First-principles data

* La$_2$YSn intermetallic (space group P4/mmm), $\mathrm{Y_{Sn}}$ (q = 0), relative to the pure elements, supercell of 32 atoms: PET-OMat-S (machine-learned potential) formation energy E$_f$ 2.5 eV
* Cs$_3$H$_2$F (space group P-3m1), $\mathrm{V_{F}}$ (q = 0), relative to the pure elements, supercell of 24 atoms: SevenNet-l3i5 (machine-learned potential) formation energy E$_f$ 5.0 eV
* ZrTiZn4 (space group F-43m), neutral Ti-on-Zr antisite, 24-atom cell, from the pure elements: PBEsol formation energy E$_f$ 0.4 eV
* MgTl2SiTe4 (space group I-42m), neutral Te vacancy, 32-atom cell, from the pure elements: HSE06 (remark: doubtful: it includes the strain energy of another functional's geometry) formation energy E$_f$ 1.9 eV
* AuBa2N2 (space group P-1), neutral barium vacancy, 30 atoms per supercell, pure elements as reference: AM05 (remark: doubtful: it includes the strain energy of another functional's geometry) formation energy E$_f$ 2.9 eV
* Zr$_4$MoIn$_3$ intermetallic (space group P4/mmm), $\mathrm{V_{Zr}}$ (q = 0) (12-fold site), relative to the pure elements, supercell of 32 atoms: r2SCAN formation energy E$_f$ 1.0 eV
* magnesium zinc oxide MgZn$_7$O$_8$ (space group R3m), $\mathrm{V_{O}}$ (q = 0) (site 2 of 8), relative to the pure elements, supercell of 48 atoms: r2SCAN formation energy E$_f$ 4.1 eV
* Ta$_3$Mo intermetallic (space group I4/mmm), $\mathrm{Ta_{Mo}}$ (q = 0), in the molybdenum-rich limit, using a cell of 32 atoms: PBEsol formation energy E$_f$ 0.4 eV
* sodium barium arsenide Na$_4$BaAs$_2$ (space group R-3m), $\mathrm{V_{Na}}$ (q = 0) (11-fold site), relative to the pure elements, supercell of 28 atoms: MACE-MPA-0 (machine-learned potential) formation energy E$_f$ 0.7 eV
* Rb2PdPtO4 (space group Pm), neutral O vacancy (site 1 of 2), 32-atom cell, from the pure elements: SevenNet-l3i5 (machine-learned potential) formation energy E$_f$ 2.4 eV
* Ga$_3$P$_2$As (space group C222), $\mathrm{V_{P}}$ (q = 0) (site 2 of 3), relative to the pure elements, supercell of 24 atoms: HSE06 (remark: doubtful: it includes the strain energy of another functional's geometry) formation energy E$_f$ 3.7 eV
* Ga$_6$PAs$_2$Sb$_3$ (space group P1), $\mathrm{V_{Ga}}$ (q = 0) (site 6 of 6), relative to the pure elements, supercell of 24 atoms: r2SCAN formation energy E$_f$ 2.7 eV